First-principles data

the orthorhombic Ba3P4(110)/hexagonal ZnO(0001)B heterointerface, lattice match 3 was studied in r²SCAN+rVV10 with HSE06 band edges, where its barrier height for holes going from Ba3P4 to ZnO equals 2.39 eV and its barrier height for electrons going from ZnO to Ba3P4 equals 0.941 eV.

Within r²SCAN+rVV10 with HSE06 band edges, a rhombohedral Ni3Se2(10-11)/tetragonal Pb2ZrTiO6(110) [perovskite (100)] stack (remark: this method failed a lab check: a barrier's change between two metals on one substrate) is found to have a Schottky barrier height for holes of 2.34 eV.